Calculated properties

GGA-PBEsol run on ordered Mg0.25Cd0.5Zn0.25O (space group Cm), 5 GPa finished: lattice parameter a = 12.57 Å, b-axis length = 3.337 Å, cell length c = 5.742 Å, ρ = 5.861 g/cm3, mean nearest-neighbor separation = 1.995 Å, minimum distance from Zn to its nearest neighbors = 1.925 Å